Calculated properties

r2SCAN+rVV10 gives the reaction Ge-Se + H2S → Ge-SH + H-Se of one molecule with one Ge-Se bond in amorphous GeSe2 (at one 2.38 Å bond picked for a low product, with the attacked Ge bonded to 4 Se, and the leaving Se to 2 Ge at an angle of 81° to the bond) (remark: this method missed its lab check on reaction energies; a learned potential made the glass) a reaction energy relative to the gas-phase molecule and the pristine glass (negative = exothermic) of -0.19 eV.
RPBE//r2SCAN+rVV10 gives the reaction O-Co(C5H5)* + N2H4 → O-Co(NHNH2)* + CpH (co-reactant's ligand exchange; following O-H* + CoCp2 → O-Co(C5H5)* + CpH; the grafted Co is bonded to one O and one OH of the surface) on α-cristobalite SiO2(101) with 4.9 single silanols per nm² (1.63 nm² cell) (remark: not checked against measurements; its electronic state is in doubt; other bonds change too; the reference surface isn't in its lowest form) a reaction energy ΔE, separated reactants → separated products of 0.50 eV and an energy cost of desorbing the gaseous product from the surface of 0.80 eV.
RPBE//rev-vdW-DF2 predicts that the dissociation of adsorbed TiCl₄ into adsorbed TiCl₃ and Cl on the Si/Ti-terminated Ti₅Si₃(0001) surface (remark: this method puts whole depositions too far uphill; the program warned about an electronic state) has a reaction energy with each species adsorbed separately of -1.97 eV.
RPBE//r2SCAN+rVV10 predicts that the reaction SiH2Cl2 → SiH2Cl* + Cl* (dissociative adsorption) on bare wurtzite ZnO(10-10) (simulation box cross-sectional area: 1.34 nm2) (remark: not checked against measurements) has a ΔE_rxn relative to the separated reactants, best site found of -1.43 eV.